{"compound": "Zr-substituted perovskite BaTiO3 (2 Zr on Ti sites per 8 formula units)", "system": "one SQS supercell, lattice and ions fully relaxed", "method": "r²SCAN+rVV10", "remark": "not checked against measurements", "ΔE vs. 0.75 BaTiO3 (perovskite) + 0.25 BaZrO3 (perovskite) [meV per formula unit]": 17.6}